Computed values

Q: What does PBE give for tetragonal Y2Si3As4O3 (space group No. 113)?
A: The m_h* (harmonic average over directions) is 0.602 m₀.